DFT results

## Cr4NbGa3 (I4/mmm)
DFT-PBEsol results
calculated bandgap energy: 0.0 eV

## trigonal NaCaLaBr$_6$ (P3)
GW (G₀W₀@HSE06) results
calculated bandgap energy: 6.5 eV

## cubic TiFeCoSi (F-43m)
DFT (r2SCAN) results
calculated bandgap energy: 0.0 eV

## rhombohedral Fe$_3$Cu$_4$ (R3), under biaxial strain of +4.5% in the (10-10) plane
HSE12 results
calculated bandgap energy: 0.0 eV

## TiHf2VO8 (C222), +2% biaxial strain in the (100) plane
DFT-PBEsol results
calculated bandgap energy: 0.0 eV

## tetragonal Sr$_2$Pd$_3$CuBi$_4$ (P-4m2)
optB86b-vdW results
calculated bandgap energy: 0.0 eV

## rhombohedral CdPb$_7$Te$_8$ (R3m)
AM05 results
calculated bandgap energy: 0.5 eV

## RbCdCl2Br (P4/mmm), +1% uniaxial strain along [001]
hybrid DFT (HSE06) results
calculated bandgap energy: 2.6 eV

## La6Sn3Se2 (I4/mmm)
hybrid DFT (HSE06) results
calculated bandgap energy: 0.0 eV

## orthorhombic SnGe$_6$Se$_3$S$_2$Te$_2$ (Imm2)
DFT (LDA) results
calculated bandgap energy: 0.0 eV

## rhombohedral sodium trichloride (R-3m)
evGW@r2SCAN results
calculated bandgap energy: 6.3 eV

## trigonal Ni$_7$SnAl$_4$ (P-3m1)
DFT (r2SCAN) results
calculated bandgap energy: 0.0 eV

## trigonal HgZn$_5$Se$_4$Te$_2$ (P31m)
hybrid DFT (HSE06) results
calculated bandgap energy: 1.5 eV

## tetragonal LiFeS$_2$ (I-42d)
evGW@r2SCAN results
calculated bandgap energy: 3.6 eV

## tetragonal Ca$_4$BiS$_2$Cl (I4/mmm)
hybrid DFT (HSE06) results
calculated bandgap energy: 1.9 eV

## hexagonal HfMnGaC (P-6m2), nonmagnetic calculation
DFT-PBEsol results
calculated bandgap energy: 0.0 eV

## trigonal Zr$_6$Ge$_2$N (P-31m), under biaxial strain of -2% in the (11-20) plane
HISS results
calculated bandgap energy: 0.0 eV

## tetragonal Mn$_4$FePtNi$_4$ (P4mm), under biaxial strain of +1.6% in the (001) plane
DFT (r2SCAN) results
calculated bandgap energy: 0.0 eV

## orthorhombic Ag$_2$Co$_5$Cu (Cmmm)
hybrid DFT (HSE06) results
calculated bandgap energy: 0.0 eV

## orthorhombic Cs$_2$CdClI$_3$ (Immm)
DFT (LDA) results
calculated bandgap energy: 1.7 eV

## tetragonal Cs$_2$KHfOF$_5$ (I4mm)
DD-r2SCANH results
calculated bandgap energy: 8.8 eV

## tetragonal PICl$_6$ (P-42$_1$m), at 2 GPa
DD-RSH-CAM results
calculated bandgap energy: 4.8 eV

## tetragonal La$_2$AsSe (P4/mmm)
DFT (LDA) results
calculated bandgap energy: 0.0 eV

## L10 NiFe (P4/mmm), uniaxial strain ∥ [110]: +0.75%
LDA (VWN) results
calculated bandgap energy: 0.0 eV

## rhombohedral Na$_2$CuSnCl$_6$ (R3), at 0.5 GPa
hybrid DFT (HSE06) results
calculated bandgap energy: 0.0 eV

## AgC5N6H3 (P21/c)
DD-r2SCANH results
calculated bandgap energy: 3.9 eV

## Fe2TeSeS2 (Pm), +3% biaxial strain in the (100) plane
hybrid DFT (HSE06) results
calculated bandgap energy: 0.6 eV

## Cu2Sc2Se2TeS (P1), on the lattice of Cu2Al2Se2TeS
r2SCAN0 results
calculated bandgap energy: 2.5 eV

## monoclinic C$_4$H$_{10}$F$_4$GeS$_2$ (P2$_1$/c), at 1.5 GPa
rVV10 results
calculated bandgap energy: 4.0 eV

## orthorhombic Ag$_5$Pt$_4$Ni (Pmmm)
DFT (LDA) results
calculated bandgap energy: 0.0 eV

## triclinic Cd$_2$Hg$_2$Te$_3$S (P1), uniaxial strain ∥ [001]: -2%
HSE03 results
calculated bandgap energy: 0.5 eV

## tetragonal Hf$_3$VCo$_4$ (P4/mmm), under biaxial strain of +2% in the (001) plane
DFT-PBEsol results
calculated bandgap energy: 0.0 eV